Calculated properties

* H-covered diamond(111), neutral N atom on C's site, 0.88 nm² cell: r2SCAN+rVV10 (remark: a carrier lies partly on the slab's underside) mean length of the N atom's bonds to the host (in the top atomic layer, without that site's H) 1.50 Å